Compound & Symmetry & Case & Functional & Remark & Result \\
\hline
Mg$_4$IrCuIn$_2$ & P-6m2, no. 187 & - & MACE-MPA-0 (machine-learned potential) & - & cell volume per atom 19.8 Å3/atom \\
ZnSbI & Cmcm, no. 63 & - & DFT (LDA) & without LO-TO splitting & highest-frequency Γ mode without LO–TO splitting 236 cm⁻¹ \\
ScCdNi4 & F-43m & +2% uniaxial strain along [001] & DFT-PBEsol & without LO-TO splitting & highest-frequency Γ mode without LO–TO splitting 349 cm⁻¹ \\
ordered In$_{0.8}$Ga$_{0.2}$P$_{0.4}$Sb$_{0.6}$ & R3m, no. 160 & +2% biaxial (0001) strain at constant perpendicular cell length & SevenNet-l3i5+D3(BJ) (machine-learned potential) & - & softest optical mode frequency at q = 0 (negative if unstable) 23.40 cm⁻¹ \\
NbV$_2$Mn$_3$Al$_6$ & Imm2, no. 44 & - & DFT-r2SCAN & doubtful & m$_h$* (harmonic average over directions) 0.615 m0 \\
Ga5As4Bi & Imm2 & - & DFT-r2SCAN & - & density ρ 5.838 g/cm^3; mean nearest-neighbour distance 2.480 Å; length of lattice vector a 4.102 Å; lattice parameter b 20.52 Å; c lattice constant 5.793 Å; ⟨d$_{NN}$⟩ (Bi site, 4-fold coordination) 2.677 Å \\
ZrTaB$_4$ & Immm, no. 71 & - & optB88-vdW & - & mean density of states in a window of roughly ±0.2 eV centred on E$_F$ 0.242 states/eV per atom \\
Cs2AuInH6 & Cm & - & DFT-r2SCAN & - & calculated band gap 4.14 eV \\